Computed values

hybrid DFT (HSE06) gives the (11-20) surface of Ir2Cu3Al3 in P3m1 (8.3 Å film) (remark: doubtful: it includes the strain energy of another functional's geometry) an E_surf of 1.63 J m-2. DFT-PBEsol gives the (1 0 0) surface plane of LaAu2ZnAl in #119 (film 4.2 angstroms in thickness) an E_surf of 1.27 J m-2. DFT-PBEsol gives the (1 0 0) surface plane of W3Mo in #129 (film 9.4 angstroms in thickness) an E_surf of 4.14 J m-2. r2SCAN+SOC gives the (0 0 1) surface plane of ScIrGa2 in #11 (film 14.4 angstroms in thickness) an E_surf of 1.27 J m-2. DFT (r2SCAN) predicts that the (1 0 0) surface plane of Nb2WMo6 in #12 (film 6.1 angstroms in thickness) has an E_surf of 3.31 J m-2. HISS+SOC predicts that the (1 0 0) surface plane of KPdH in #63 (film 8.2 angstroms in thickness) (remark: doubtful: it includes the strain energy of another functional's geometry) has an E_surf of 0.32 J m-2. DFT (r2SCAN) predicts that the (0 0 1) surface plane of BaCuAs in #198 (film 9.9 angstroms in thickness) has an E_surf of 0.64 J m-2. PET-MAD-S 1.6 (machine-learned potential) predicts that the (1 1 0) surface plane of ZrNH in #216 (film 5.3 angstroms in thickness) has an E_surf of 1.69 J m-2.